Calculated properties

amorphous In-Zn-O with In:Zn = 2:1, Zn atom (with a share of the trapped electrons; neighbours O at 1.92, 2.00 and 2.02 Å; nearest metal Zn at 2.41 Å; 1.82 Å from the defect) at an O vacancy with one H 3.7 Å away (charge -1; as H on metal; the missing O was bonded to 1 In and 2 Zn; the metals nearest to the vacant site are Zn at 1.7 Å, In at 1.8 Å, Zn at 1.8 Å, Zn at 3.0 Å and In at 3.4 Å)
functional: DFT-r2SCAN
remark: a learned potential made the glass; it may ionize in a larger cell; metals trap two of the electrons, and in HSE06 such forms are almost never as stable as charge +1
s-electron gain inside the atomic sphere vs. the same atom with no defect: 0.07

amorphous Ga-Zn-O with Ga:Zn = 2:1, Ga atom (with a share of the trapped electrons; neighbours O at 1.88, 1.89 and 1.95 Å; nearest metal Ga at 2.62 Å; 1.5 Å from the defect) at an O vacancy (charge 0; the missing O was bonded to 2 Ga and 1 Zn; nearest metals Ga at 1.5 Å, Ga at 1.5 Å, Zn at 2.3 Å, Ga at 2.9 Å and Ga at 3.3 Å)
functional: DFT-r2SCAN
remark: a learned potential made the glass
s-electron gain inside the atomic sphere vs. the same atom with no defect: 0.08